formula & case & theory & remark & result \\
\hline
CH₂CHOH_ads on tungsten (110) & - & optB88-vdW//rev-vdW-DF2 & the same calculation in rev-vdW-DF2 missed its lab check on binding energies & harmonic Gibbs free energy of adsorption at 10 Pa and 200 °C -0.55 eV; harmonic Gibbs free energy of adsorption at 10 Pa and 300 °C -0.27 eV; harmonic Gibbs free energy of adsorption at 10 Pa and 400 °C 0.01 eV \\
CsCl-type NiAl(110) / one sheet of h-BN / CsCl-type NiAl(110) junction & stacking order bottom→top, 9:20:9 surface-cell matching, strains up to 1.6%, each layer's close-packed direction rotated by 14°, then 14°, relative to the one beneath, sheet aligned by its zigzag rows & PBEsol + Landauer transport & the same calculation in r2SCAN missed its lab check on sharp joins of pure metals; an idealized interface; a lower structure may exist & area-normalized resistance 30.4 fΩ m²; electron reflection coefficient R (mean) 96.9 %; area-normalised Landauer conductance, G/A 0.03186 ×10¹⁵ S/m² \\